First-principles data

Calculations on Ba1 Ir1 S6 Sr3 [R-3c] with DFT (r2SCAN) yield an energy of mixing from Ba4IrS6 and Sr4IrS6 in the R-3c structure of 29.52 meV/atom.